{"formula": "Mg3Se2S", "sg": "Pm, monoclinic", "xc": "mBJ", "electron effective mass [electron masses]": 0.29}
{"formula": "Cd2PbSe2Te", "sg": "P3m1", "case": "on the lattice of Cd2HgSe2Te", "xc": "PBEsol", "calculated band gap [eV]": 0.55}